Calculated properties

## HCO on the (10-15) surface of ruthenium
rev-vdW-DF2 results
net charge of the adsorbed species by Bader analysis: -0.82 e
Δφ on adsorption at 1.35 nm² per adsorbate: 0.00 eV
highest-frequency harmonic mode of the adsorbate: 1999 cm⁻¹

## Cp adsorbed on Si-terminated NbSi2(10-12)
rev-vdW-DF2 results
net charge of the adsorbed species by Bader analysis: -0.65 e
Δφ on adsorption at 1.53 nm² per adsorbate: -0.43 eV
highest-frequency harmonic mode of the adsorbate: 3132 cm⁻¹

## SiHCl adsorbed on the Si-terminated Mo5Si3(110) surface
rev-vdW-DF2 results
net charge of the adsorbed species by Bader analysis: -0.19 e
Δφ on adsorption at 1.01 nm² per adsorbate: 0.36 eV
highest-frequency harmonic mode of the adsorbate: 2090 cm⁻¹

## cyclic adsorbate cyclo[CCH(O)CHCHCHCH] on an Ir(211) slab
rev-vdW-DF2 results
net charge of the adsorbed species by Bader analysis: -0.78 e
Δφ on adsorption at 1.09 nm² per adsorbate: -0.64 eV
highest-frequency harmonic mode of the adsorbate: 3008 cm⁻¹

## CH3NHCH on the (110) surface of tungsten
rev-vdW-DF2 results
net charge of the adsorbed species by Bader analysis: -0.71 e
Δφ on adsorption at 1.14 nm² per adsorbate: -0.75 eV
highest-frequency harmonic mode of the adsorbate: 3355 cm⁻¹

## GaEt3 adsorbed on bare NiSi(010), in the setting Pnma, whose b is the shortest axis, adsorbed as the whole molecule, 0.89 per square nanometre
r2SCAN+rVV10 results
remark: partly dissociated, with a bond stretched by over 18%; the thin slab distorts; the surface is metastable, as it has a lower form; at best metastable, as a reacted form is lower in r2SCAN+rVV10
net charge of the adsorbed species by Bader partitioning: -0.09 e
work function change upon adsorption: -0.47 eV

## acac adsorbed on Ru/Si-terminated CsCl-type RuSi(110), acac: acetylacetonate
rev-vdW-DF2 results
net charge of the adsorbed species by Bader analysis: -0.98 e
Δφ on adsorption at 0.97 nm² per adsorbate: -1.05 eV
highest-frequency harmonic mode of the adsorbate: 3060 cm⁻¹

## Al(tBu)3 adsorbed on hydroxylated α-Al2O3(0001), with 15.3 bridging OH per nm², adsorbed as the whole molecule, 0.73 per square nanometre
r2SCAN+rVV10 results
remark: a bond of the surface opens
net charge of the adsorbed species by Bader partitioning: 0.01 e
change in vacuum level on adsorption: 1.60 eV

## SiMe3Cl adsorbed on bare α-MoO3(010), adsorbed as the whole molecule, 0.77 per square nanometre
r2SCAN+rVV10 results
remark: at best metastable, as a reacted form is lower in r2SCAN+rVV10
net charge of the adsorbed species by Bader partitioning: 0.04 e
change in vacuum level on adsorption: -0.47 eV

## In(NMe2)3 adsorbed on hydroxylated wurtzite ZnO(10-10), with 3.0 terminal OH, 3.0 bridging OH and 3.0 H2O per nm², coverage 0.75 per nm², intact
r2SCAN+rVV10 results
remark: at best metastable, as a reacted form is lower in r2SCAN+rVV10; a bond of the surface opens
net charge of the adsorbed species by Bader partitioning: 0.02 e
change in vacuum level on adsorption: 0.13 eV

## trisilylamine adsorbed on Si(111), with one H on each top Si atom, adsorbed as the whole molecule, 0.87 per square nanometre
r2SCAN+rVV10 results
net charge of the adsorbed species by Bader partitioning: -0.01 e
change in vacuum level on adsorption: 0.01 eV

## Si2Cl6 adsorbed on α-cristobalite SiO2(101) with 2.4 –OSi(CH3)3 and 2.4 –OH per nm², adsorbed as the whole molecule, 0.61 per square nanometre
r2SCAN+rVV10 results
remark: distant slab atoms move, so it may depend on the cell's size; one of several forms of this termination
net charge of the adsorbed species by Bader partitioning: 0.01 e
change in vacuum level on adsorption: 0.08 eV